a-InZnO (In:Zn = 5:1), O atom (neighbours In at 2.05 Å (which has 5 O), In at 2.10 Å (6 O), In at 2.19 Å (6 O); H at 2.28 Å; 2.28 Å from the defect) at interstitial H (charge -1; as H on metal; nearest metals In at 1.9 Å, In at 2.0 Å, In at 2.2 Å, In at 3.2 Å and Zn at 3.3 Å)
functional: r2SCAN
remark: such values missed their lab check; a learned potential made the glass; usually not the lowest form at this charge; the sign means little, as η is near 1
¹⁷O quadrupole coupling C_Q (eQV_zz/h): 2.55 MHz
asymmetry ηQ of the quadrupole coupling tensor: 0.94

amorphous mixed oxide of indium, gallium and zinc in the atomic proportions 3:1:2, O atom (bonded to 3 In and 1 Zn at 1.96 to 2.27 Å), defect-free, melt-quenched sample 1
functional: r2SCAN with semicore states
remark: such values missed their lab check; a learned potential made the glass
¹⁷O quadrupole coupling C_Q (eQV_zz/h): -1.20 MHz

amorphous mixed oxide of indium, gallium and zinc in the atomic proportions 2:1:1, O atom (neighbours Zn at 2.05 Å (which has 4 O), Ga at 2.08 Å (4 O), In at 2.16 Å (6 O), In at 2.19 Å (6 O); 3.81 Å from the defect) at interstitial H (charge -1; as H on metal; nearest metals Ga at 1.8 Å, In at 2.1 Å, Zn at 2.6 Å, Zn at 2.7 Å and In at 3.0 Å)
functional: HSE06 on r2SCAN geometries
remark: such values missed their lab check; a learned potential made the glass; usually not the lowest form at this charge
¹⁷O quadrupole coupling C_Q (eQV_zz/h): 1.39 MHz
asymmetry ηQ of the quadrupole coupling tensor: 0.10

am-In2O3, O atom (bonded to 4 In at 2.15 to 2.24 Å) (the lower in coupling of 2 such), defect-free, melt-quenched sample 3
functional: r2SCAN with semicore states
remark: such values missed their lab check; a learned potential made the glass
¹⁷O quadrupole coupling C_Q (eQV_zz/h): -2.98 MHz

InGaZnO4 (amorphous, low density, 4.75 g/cm³), O atom (bonded to 2 Ga and 1 Zn; 2.91 Å from the defect) at an O vacancy holding one H (charge -1; as H on metal; the missing O was bonded to 2 In and 1 Zn; nearest metals In at 2.1 Å, In at 2.1 Å, Zn at 2.2 Å, Zn at 2.7 Å and Zn at 3.6 Å)
functional: r2SCAN
remark: such values missed their lab check; a learned potential made the glass; metals trap two of the electrons, and in HSE06 such forms are almost never as stable as charge +1
¹⁷O quadrupole coupling C_Q (eQV_zz/h): -4.09 MHz
asymmetry ηQ of the quadrupole coupling tensor: 0.66

a-InGaO (In:Ga = 1:1), O atom (bonded to 1 In and 3 Ga at 1.89 to 2.18 Å), defect-free, melt-quenched sample 3
functional: HSE06 on r2SCAN geometries
remark: such values missed their lab check; a learned potential made the glass; the sign means little, as η is near 1
¹⁷O quadrupole coupling C_Q (eQV_zz/h): 2.85 MHz

a-InZnO (In:Zn = 2:1), O atom (bonded to 2 In and 1 Zn; 3.52 Å from the defect) at an O vacancy (charge +2; the missing O was bonded to 4 In; nearest metals In at 2.0 Å, In at 2.1 Å, In at 2.3 Å, In at 2.6 Å and In at 3.4 Å)
functional: LAK on r2SCAN geometries
remark: such values missed their lab check; a learned potential made the glass
¹⁷O quadrupole coupling C_Q (eQV_zz/h): 4.60 MHz

amorphous mixed oxide of indium, gallium and zinc in the atomic proportions 1:4:1, O atom (bonded to 2 Ga and 1 Zn; 3.14 Å from the defect) at an O vacancy holding two H (charge +2; as one H on metal and a hydroxyl; the missing O was bonded to 1 In and 2 Ga; nearest metals Ga at 1.6 Å, Ga at 2.0 Å, In at 2.6 Å, Ga at 3.2 Å and Ga at 3.3 Å)
functional: r2SCAN
remark: such values missed their lab check; a learned potential made the glass
¹⁷O quadrupole coupling C_Q (eQV_zz/h): 4.53 MHz
asymmetry ηQ of the quadrupole coupling tensor: 0.36